[DFT-r2SCAN] B2 ScAl (space group Pm-3m), +4.5% biaxial strain in the (111) plane: minimum optical phonon frequency ω_min at the Γ point (imaginary modes negative) = 238.5 cm^-1